DFT results

| Compound | System | Theory | Remark | Result |
|---|---|---|---|---|
| regular Si-Si bond with added Cl near the SiO2/Si(001) interface (model 2) | located in Si, interface 1 at a distance of 1.9 Å | TASK | one site in one model; the passivant doesn't stay bonded at the defect; the defect moves or rebonds away from this site; includes a wider rearrangement of the stack; the same calculation in HSE06 missed its lab check | defect level (+1/-1) above E_V of silicon 0.26 eV |
| an O vacancy near the interface of HfO2/SiO2 on Si(110) | 3.5 Å into the amorphous HfO2 from interface 2, the first interface of SiO2 with HfO2, at a site bonded to 3 Hf | HISS | one site in one model; one charge is only metastable; the glass itself may hold the carrier; the defect moves or rebonds away from this site; a lower structure may be missing; the same calculation in HSE06 missed its lab check | defect level (+2/+1) above E_V of silicon 1.59 eV |